First-principles data

OH-terminated α-cristobalite SiO2(101) with 4.9 single Si-OH groups per nm², band of the Si-O stretch of O bonded to Hf and Si (mixed with the Hf-O stretch of O bonded to Hf and Si; one mode per cell) at the reacting site before the step O-HfBr3* + NH3 → O-HfBr2(NH2)* + HBr (earlier: HfBr4 binds at O-H and loses Br as HBr), computational cell 1.6 nm² in area | DFT-PBEsol (remark: not checked against measurements) | infrared intensity (per cell, field normal to the surface): 370 km/mol
(2×1) phase of Cl-covered Si(001), band of the Ge-Si stretch of Si bonded to three Cl and Ge (mixed with the symmetric Si-Cl stretch of Cl bonded to Si; skeletal bend at Si bonded to three Cl and Ge; one mode per cell) at the reacting site after the step SiCl2(g) + Cl* → SiCl3* (at a surface Ge atom next to Ge), computational cell 2.4 nm² in area | DFT-PBEsol (remark: not checked against measurements; the product may have lower forms; rough, from few k-points) | infrared intensity (per cell, summed over both in-plane directions): 3.7 km/mol